Q: What does DFT (r2SCAN) give for Cu Σ9(221) GB + C_i (site 1) + O_Cu (loose site)?
A: The segregation energy normalized by the number of defects is -0.89 eV, the E_GB is -0.63 J m-2 and the grain-boundary free volume is 1.15 Å.

Task: estimate the PET-MAD (a learned potential, grain ang: 13, relaxed ang: 9) result for the Mo Σ13(134) GB with interstitial O (site 3), substitutional C (expanded site) and one Mo vacancy (compressed site).
Answer: segregation energy normalized by the number of defects -1.40 eV, E_GB 0.75 J m-2 and grain-boundary free volume 1.14 Å

Q: What does DFT (r2SCAN) give for the Ru (10-11) GB with O at both interstitial site 2 and the small-volume substitutional site?
A: The segregation energy normalized by the number of defects is -1.83 eV, the E_GB is -3.87 J m-2, the grain-boundary free volume is 1.05 Å and the RA is 0.976 fΩ m².

Task: estimate the LDA (VASP, on a learned potential's structure, mesh ang: 21, spin orbit: True) result for a Σ17(223) boundary in iridium decorated with H in interstitial void 2, C in interstitial void 3, N in place of the loosely packed atom and P in place of the tightly packed atom.
Answer: segregation energy normalized by the number of defects -0.98 eV

Task: estimate the DFT (r2SCAN) result for the Ru (20-23) grain boundary with C at interstitial site 3.
Answer: segregation energy normalized by the number of defects -0.61 eV and grain-boundary free volume 0.473 Å

Task: estimate the PET-MAD (a learned potential) result for a Σ11(113) coincidence-site-lattice boundary in copper hosting carbon in interstitial cavity 1 (cell size ×2).
Answer: segregation energy normalized by the number of defects -0.68 eV, E_GB -0.16 J m-2 and grain-boundary free volume 0.264 Å

Q: What does DFT (r2SCAN) give for the Mo Σ17(410) GB with interstitial O at site 1?
A: The segregation energy normalized by the number of defects is -3.23 eV, the E_GB is 0.9 J m-2, the grain-boundary free volume is 0.369 Å and the RA is 0.963 fΩ m².

Q: What does r²SCAN (our DFT code, on a learned potential's structure, coarse mesh) give for a Σ7 (123) boundary in iridium with chlorine replacing the host atom at its smallest-volume site?
A: The segregation energy normalized by the number of defects is -1.88 eV and the E_GB is 0.41 J m-2.

Task: estimate the r²SCAN (VASP, on a learned potential's structure, cutoff ev: 450, mesh ang: 32, semicore: True) result for a 3-fold supercell of the rhodium Σ = 19 (331) grain boundary (form II) with H occupying interstice 2 and O in place of the tightly packed host atom.
Answer: segregation energy normalized by the number of defects -0.24 eV and E_GB 1.27 J m-2

Q: What does r²SCAN (our DFT code, on a learned potential's structure, mesh ang: 32) give for a Σ27(115) copper grain boundary with oxygen occupying interstice 1?
A: The segregation energy normalized by the number of defects is -0.91 eV and the E_GB is -0.0800 J m-2.

Task: estimate the DFT (r2SCAN) result for the W Σ5(310) grain boundary with O at interstitial site 1.
Answer: segregation energy normalized by the number of defects -3.58 eV, E_GB -1.22 J m-2, grain-boundary free volume 0.582 Å and RA 2.319 fΩ m²

Q: What does r²SCAN (our DFT code, on a learned potential's structure, mesh ang: 32, spin orbit: True) give for a Σ27(115) grain boundary in Ir, second form, with H for its tight atom?
A: The segregation energy normalized by the number of defects is -0.62 eV and the E_GB is 1.27 J m-2.

Q: What does PET-OMATPES (a learned potential) give for a Σ5(310) grain boundary in Co with C in hole 1?
A: The segregation energy normalized by the number of defects is -0.79 eV, the E_GB is 0.8 J m-2 and the grain-boundary free volume is 0.276 Å.

Q: What does HSE06 (our DFT code, on a learned potential's structure, mesh ang: 32) give for a (10-15) grain boundary in Ru with S in hole 2?
A: The segregation energy normalized by the number of defects is -2.28 eV.

Task: estimate the DFT (r2SCAN) result for a Σ17(530) grain boundary in Mo with S in hole 1 and O in hole 3.
Answer: segregation energy normalized by the number of defects -2.38 eV, E_GB -0.56 J m-2, grain-boundary free volume 0.703 Å and RA 1.255 fΩ m²

Task: estimate the DFT (r2SCAN) result for a (10-13) grain boundary in Ru with its roomy atom taken out.
Answer: segregation energy normalized by the number of defects -0.201 eV, E_GB 2.667 J m-2, grain-boundary free volume 0.691 Å and RA 0.682 fΩ m²

Task: estimate the r²SCAN (our DFT code, on a learned potential's structure, coarse mesh) result for the W Σ9(114) grain boundary (structure 2) with substitutional Cl at the loose site.
Answer: segregation energy normalized by the number of defects -2.37 eV

Q: What does r²SCAN (our DFT code, on a learned potential's structure, mesh ang: 45) give for a Σ19(331) grain boundary in Rh with F for its roomy atom?
A: The segregation energy normalized by the number of defects is -2.44 eV and the E_GB is -1.20 J m-2.

Task: estimate the DFT (r2SCAN) result for Ir Σ11(113) GB + Si_i (site 1) + B_i (site 2) + B_i (site 3) in a 2× cell.
Answer: segregation energy normalized by the number of defects -0.71 eV, E_GB -0.79 J m-2, grain-boundary free volume 1.33 Å and RA 1.063 fΩ m²

Q: What does DFT (r2SCAN) give for the S-doped Cu Σ11(113) grain boundary with one loose-site substitution per 2-fold cell?
A: The segregation energy normalized by the number of defects is -0.26 eV, the E_GB is 0.16 J m-2, the grain-boundary free volume is 0.894 Å and the RA is 0.688 fΩ m².

Task: estimate the r²SCAN (our DFT code, mesh ang: 32) result for the Co Σ11(113) grain boundary with Si substituted at the tight site.
Answer: segregation energy normalized by the number of defects 0.17 eV and E_GB 0.84 J m-2

Q: What does r²SCAN (VASP, on a learned potential's structure, cutoff ev: 450, mesh ang: 32) give for a Σ9(221) grain boundary in Ir with O in hole 1?
A: The segregation energy normalized by the number of defects is -0.88 eV and the E_GB is 0.66 J m-2.

Task: estimate the LDA (VASP, on a learned potential's structure, mesh ang: 32) result for a Σ27(115) rhodium grain boundary with phosphorus occupying interstice 1.
Answer: segregation energy normalized by the number of defects -1.72 eV

Q: What does r²SCAN (our DFT code, on a learned potential's structure, mesh ang: 24) give for a Σ3(112) grain boundary in W with Si for its roomy atom?
A: The segregation energy normalized by the number of defects is -0.23 eV.